{"compound": "Ni3Sn4", "space_group": "C2/m", "system": "(010) top surface, current in that plane and perpendicular to [001], single crystal with fully diffuse surfaces", "method": "r2SCAN + a Boltzmann size-effect model", "remark": "not checked against measurements; its bulk resistivity comes from a calculation that missed its lab check", "thin-film resistivity at 295 K and 5 nm thickness [μΩ·cm]": 55.7, "thin-film resistivity at 295 K and 10 nm thickness [μΩ·cm]": 40.6, "thin-film resistivity at 295 K and 20 nm thickness [μΩ·cm]": 31.9}
{"compound": "hexagonal lanthana", "system": "oxygen interstitial, total magnetic moment 0 μB for q = 0 and 1 μB for q = -1, metastable configuration at q = 0", "method": "HISS", "remark": "a lower electronic state was found; one charge is never the lowest (negative U); one vibration describes it poorly; such values missed their lab check", "Huang–Rhys S of the final charge state 0 after a vertical transition at the geometry of charge state -1": 52, "effective phonon energy at charge 0, 0/-1 configuration coordinate [meV]": 66, "effective phonon energy at charge -1, 0/-1 configuration coordinate [meV]": 21}
{"compound": "pristine m-ZrO₂(001)", "system": "ordered monolayer of the carboxylic acid C5H10O2 (R-COOH → RCOO* + H*, R = butyl, H* on a surface anion), Γ = 2.48 molecules nm⁻², 2/cell", "method": "rev-vdW-DF2", "remark": "this kind of calculation missed its lab check; such changes were mostly too negative; the surface may rebuild to a lower form; includes a rearrangement of the surface", "work function shift ΔΦ on coating (vacuum-level step, excluding band bending) [eV]": -1.49}
{"compound": "Ta substituting for Hf in free-standing monolayer 1T-HfS₂", "method": "r2SCAN+rVV10", "remark": "depends on the cell's size; such values missed their lab check", "(0/−) defect level above the top of the valence band [eV]": 1.64, "(0/−) defect level below the bottom of the conduction band [eV]": -0.01, "ε(0/-1) vs. vacuum [eV]": -5.07}